Calculated properties

bare Cu(111), reaction C6H9* + H2O → BuCCH + OH* at a full inhibitor layer of 1-hexyne (bound by BuCCH → C6H9* + ½ H2; 6.1 per nm²), 1.48 nm² cell
functional: RPBE//r2SCAN+rVV10
remark: r2SCAN+rVV10 missed its lab check on layers' densities and losses; includes a rearrangement of the surface
ΔE‡ (from the adsorbed state): 1.15 eV

amorphous SiO2 after drying, with exposed, strained Si and a free OH coverage of 1.4 per nm², reaction [C2H6N]* + Ru(EtCp)2 → EtCp* + [C2H6N]Ru(EtCp) (Ru(EtCp)2 = bis(ethylcyclopentadienyl)ruthenium) at a full inhibitor layer of (dimethylamino)trimethylsilane (bound by SiMe3(NMe2) → SiC3H9* + C2H6N*; 0.7 per nm²), 1.45 nm² slab cell, gas phase at 10 Pa
functional: transition-state theory on HSE06-D3(BJ)//r2SCAN+rVV10
remark: not checked against measurements; a higher saddle may lie on the way; from a constrained structure, not a true saddle; one patch of a glass that a learned potential made; the slab has a lower form; with estimated vibrations
log10 of the net rate per site in s⁻¹ at 150 °C, ignoring competing reactions: -47.7
log10 of the net rate per site in s⁻¹ at 250 °C, ignoring competing reactions: -39.2
log10 of the net rate per site in s⁻¹ at 350 °C, ignoring competing reactions: -33.4

bare noncrystalline HfO2, reaction Hf(MeCp)2Me(OMe) → Hf(MeCp)2(OMe)* + Me* (Hf(MeCp)2Me(OMe) = methoxo(methyl)bis(methylcyclopentadienyl)hafnium), 1.19 nm² slab cell, gas phase at 10 Pa
functional: transition-state theory on HSE06-D3(BJ)//r2SCAN+rVV10
remark: r2SCAN+rVV10 missed its lab check on sticking probabilities; crowded by its periodic images; no saddle was found; one patch of a glass that a learned potential made; the adsorbed molecule has a nearly broken bond; the product can fall back, so it assumes a further step that takes 1 s
log10 of the net rate per site in s⁻¹ at 150 °C, ignoring competing reactions: 4.1
log10 of the net rate per site in s⁻¹ at 250 °C, ignoring competing reactions: 4.1
log10 of the net rate per site in s⁻¹ at 350 °C, ignoring competing reactions: 4.0
log10 of the net rate per site in s⁻¹ at 450 °C, ignoring competing reactions: 3.9

clean (0001) surface of ruthenium, tricarbonyl(trimethylenemethane)ruthenium adsorbed on a full inhibitor layer of butyl(dimethylamino)dimethylsilane (bound by SiMe2(nBu)(NMe2) → SiC8H20N* + ½ H2; 1.9 per nm²), supercell area of 1.57 nm²
functional: transition-state theory on optB88-vdW//r2SCAN+rVV10
remark: not checked against measurements; it binds more strongly between the inhibitors; with estimated vibrations
log10(k_des/s⁻¹) for molecular desorption at 150 °C: 11.3
log10(k_des/s⁻¹) for molecular desorption at 250 °C: 12.5

amorphous Si3N4 with 4.3 NH2 and 4.3 NH per nm², reaction [C8H18O3P]* + Mo(CO)6 → [C8H18O3P]Mo(CO)5* + CO at a full inhibitor layer of octylphosphonic acid (bound by OctPO3H2 + NH2* → PC8H18O3* + NH3; 4.3 per nm²), 1.16 nm² cell, gas at 10 Pa
functional: transition-state theory on r2SCAN+rVV10
remark: not checked against measurements; from a constrained structure, not a true saddle; its edge-sharing tetrahedra may be unusually reactive; one patch of a glass that a learned potential made; the final products' energy is unknown; the slab has a lower form; with estimated vibrations
log10 of the net rate per site in s⁻¹ at 150 °C, ignoring competing reactions: -47.8
log10 of the net rate per site in s⁻¹ at 250 °C, ignoring competing reactions: -38.8
log10 of the net rate per site in s⁻¹ at 350 °C, ignoring competing reactions: -32.6

clean (110) surface of tungsten, reaction LaCp3 → C15H14La* + H* (by C-H scission; LaCp3 = tris(cyclopentadienyl)lanthanum) at a full inhibitor layer of aniline (bound by aniline → C6H6N* + ½ H2; 2.7 per nm²), 1.48 nm² slab cell, gas phase at 10 Pa
functional: transition-state theory on optB88-vdW//r2SCAN+rVV10
remark: not checked against measurements; an unconfirmed saddle; assumes that the H is carried off; the inhibitors move aside, over an unknown barrier; with estimated vibrations
log10 of the net rate per site in s⁻¹ at 150 °C, ignoring competing reactions: -5.7
log10 of the net rate per site in s⁻¹ at 250 °C, ignoring competing reactions: -3.2
log10 of the net rate per site in s⁻¹ at 350 °C, ignoring competing reactions: -3.1

clean TiN(100) surface, reaction MoCl5 → MoCl4* + Cl* at a full inhibitor layer of diethyl disulfide (bound by Et2S2 → 2 C2H5S*; 2.8 per nm²), supercell area of 1.78 nm²
functional: rev-vdW-DF2//r2SCAN+rVV10
remark: not checked against measurements; other bonds change too
energy change of reaction from isolated reactants to adsorbed products: -1.37 eV

NH2/H-terminated Si(100)-(2×1) (one of each per dimer, all NH2 on the same side of the dimer row), reaction [C4H9S]* + HfCl4 → Cl* + [C4H9S]HfCl3 at a full inhibitor layer of butanethiol (bound by BuSH + NH2* → C4H9S* + NH3; 3.4 per nm²), less one molecule per cell,, supercell area of 1.18 nm²
functional: ωB97M-V//r2SCAN+rVV10
remark: not checked against measurements; an unconfirmed saddle
apparent activation energy relative to the separated reactants: -0.19 eV
ΔE‡ (from the adsorbed state): 1.45 eV

(0001)-oriented hexagonal La2O3 with a hydroxyl-terminated surface carrying 10.0 OH sites per nm², reaction MoCl5 → MoCl4* + Cl* at a full inhibitor layer of butanethiol (bound by BuSH + OH* → C4H9S* + H2O; 5.8 per nm²), less one molecule per cell,, supercell area of 1.20 nm²
functional: rev-vdW-DF2//r2SCAN+rVV10
remark: not checked against measurements; other bonds change too; the inhibitors move aside, over an unknown barrier; the slab has a lower form; the surface has many forms, and lower ones may exist
energy change of reaction from isolated reactants to adsorbed products: -0.04 eV

a-MoO3 with 4.1 OH/nm² (Mo native oxide model), reaction O-H* + MoO2Cl2 → O-MoO2Cl* + HCl at a full inhibitor layer of bis(dimethylamino)dimethylsilane (bound by SiMe2(NMe2)2 + H* → SiC4H12N* + C2H7N; 2.0 per nm²), 1.46 nm² slab cell, gas phase at 10 Pa
functional: transition-state theory on rev-vdW-DF2//r2SCAN+rVV10
remark: not checked against measurements; from a constrained structure, not a true saddle; one patch of a glass that a learned potential made; with estimated vibrations
log10 of the net rate per site in s⁻¹ at 250 °C, ignoring competing reactions: -2.6
log10 of the net rate per site in s⁻¹ at 400 °C, ignoring competing reactions: -2.3
log10 of the net rate per site in s⁻¹ at 550 °C, ignoring competing reactions: -2.0

bare NiSi(010), in the setting Pnma, whose b is the shortest axis versus amorphous HfO2 with 6.7 OH per nm², initial uptake of MoO2Cl2 with no inhibitor, 10 Pa precursor partial pressure
functional: transition-state theory on rev-vdW-DF2//r2SCAN+rVV10 (no better than guessing on published processes)
remark: this method missed its lab check on sticking probabilities; first steps on ideal surfaces, not a film's selectivity; one patch of a glass that a learned potential made; the slab has a lower form; this approach missed its lab check on selectivity; uptake on NiSi(010) may be too high
log₁₀ of the uptake selectivity ratio, NiSi(010) over HfO2, at 250 °C: 0.0
log₁₀ of the uptake selectivity ratio, NiSi(010) over HfO2, at 400 °C: 0.1
log₁₀ of the uptake selectivity ratio, NiSi(010) over HfO2, at 550 °C: 0.4

monoclinic ZrO2(-111), hydroxylated (4.5 bridging OH per nm²), tetrakis(dimethylamido)zirconium adsorbed on a full inhibitor layer of aniline (bound by aniline + OH* → C6H6N* + H2O; 2.3 per nm²), supercell area of 1.33 nm²
functional: r2SCAN+rVV10
remark: not checked against measurements
molecular ΔE_ads (negative for binding): -0.99 eV

0.50 ML O/Mo(110) in the (2×1) phase (3-fold hollow sites), MoF6 adsorbed, supercell area of 1.12 nm²
functional: r2SCAN+rVV10
remark: includes a rearrangement of the surface
adsorption-induced dipole moment per cell, positive if its positive end points away from the surface: -0.54 e Å
Φ(with adsorbate) − Φ(without adsorbate): 0.87 eV
zero-point energy correction to the adsorption energy: -0.02 eV
harmonic ΔS of adsorption at 250 °C and 1 bar: -156 J/(mol K)

bare C54-TiSi2(001), H2O adsorbed on a full inhibitor layer of bis(dimethylamino)dimethylsilane (bound by SiMe2(NMe2)2 → SiC4H12N* + C2H6N*; 1.3 per nm²), 1.57 nm² cell
functional: optB88-vdW//r2SCAN+rVV10
remark: r2SCAN+rVV10 missed its lab check on layers' densities and losses; the slab has a lower form
molecular ΔE_ads (negative for binding): -0.71 eV